Computed values

Q: What does ωB97X-D3(BJ) give for the association complex formed by MoH2Cl2 and BH3 in the gas phase before they exchange ligands to yield MoH3Cl and BH2Cl (triplet)?
A: The H-B Mayer bond order (additional bond between the two reactants) is 0.65, the total Hirshfeld charge on the first reactant's atoms is 0.13 e and the net spin population on the first reactant's atoms is 1.89.